a free-standing (100) film of 9 cation layers cut from rock salt (Fm-3m) MgO, bare
functional: one-shot HSE06 on r2SCAN+rVV10 orbitals and geometries
remark: this method missed its lab check; the k-mesh can miss a band edge
ionisation energy (from the bulk band edge, mean of both faces): 6.25 eV

theta-Al2O3, vacant Al site, charge -2, spin 1/2, on the Al site with 4 O at a mean 1.77 Å, about Cs symmetry, nucleus: Al with 6 O at 1.85 to 2.02 Å, 1.9 Å from the atom with the most spin, mean of 2 alike
functional: DFT-HSE06
quadrupole coupling eQVzz/h of ²⁷Al: 3.58 MHz
field-gradient asymmetry η: 0.36
net spin on the atom (in its Voronoi cell): -0.005 electrons
net s spin on the atom (in its PAW sphere): -0.003 electrons
net p spin on the atom (in its PAW sphere): -0.005 electrons
net d spin on the atom (in its PAW sphere): -0.001 electrons

Si(100)-2×1 saturated with one OH and one H per dimer (OH groups aligned on one side of the row), band of the antisymmetric Mo-O stretch of O bonded to Mo (one mode per cell) at the reacting site after the step O-H* + MoO2Cl2 → O-MoO2Cl* + HCl, cell area 1.2 nm²
functional: r2SCAN+rVV10
remark: not checked against measurements; this method's intensities are noisy on Si and Ge, and weak ones by twofold or more; the product may have lower forms
infrared intensity (per cell, field normal to the surface): 87 km/mol

hexagonal ZnO (P63mc) with Hf substituting for 6.25% of the Zn atoms (2.6×10²¹ cm⁻³), periodic charge-neutral doping, pristine r2SCAN lattice constants, SOC not included
functional: LAK on r2SCAN geometries
remark: the same calculation in HSE06 missed its lab check
optical effective mass along c (undoped host with as many electrons in rigid bands): 0.669 m_e
optical effective mass perpendicular to c (undoped host with as many electrons in rigid bands): 0.711 m_e

β-Ga2O3 in C2/m, As on O's site, threefold (two tetrahedral Ga neighbors) O site, charge +1, no free-carrier scattering, 1e20 defects/cm³, averaged over directions
functional: PBEsol (partly with r2SCAN force constants) + T-matrix and Boltzmann transport
remark: the same calculation in r2SCAN missed its lab check on dopants that give free carriers; the defect's scattering is probably a little low
lattice thermal conductivity at 300 K (with only the defect's force-constant change): 13.0 W/(m K)

OH-terminated a-WO3 (4.1 OH/nm²) as a model for tungsten native oxide, reaction butanal → butanal* (bound by its C and its O), 1.46 nm² supercell
functional: optB88-vdW//r2SCAN+rVV10
remark: not checked against measurements; one patch of a glass that a learned potential made
reaction energy (from the separated reactants to the adsorbed products): -0.66 eV

amorphous InGaZnO4 quenched at 3 K/ps, Ga atom (bonded to 4 O; 2.62 Å from the defect) at an O vacancy holding one H (charge -1; as H on metal; the missing O was bonded to 2 In and 1 Ga; nearest metals Ga at 1.7 Å, In at 1.8 Å, In at 2.2 Å, Ga at 3.3 Å and Zn at 3.5 Å)
functional: DFT-r2SCAN
remark: such values missed their lab check; a learned potential made the glass; it may ionize in a larger cell; metals trap two of the electrons, and in HSE06 such forms are almost never as stable as charge +1
quadrupole coupling C_Q of ⁷¹Ga: -18.0 MHz
field-gradient asymmetry η: 0.64

AlF2I(ads) on Al3Ta(110) with Al termination
functional: optB88-vdW//rev-vdW-DF2
remark: the same calculation in rev-vdW-DF2 missed its lab check on binding energies
harmonic free energy of adsorption at 10 Pa (200 °C): -1.17 eV
harmonic free energy of adsorption at 10 Pa (300 °C): -0.89 eV
harmonic free energy of adsorption at 10 Pa (400 °C): -0.62 eV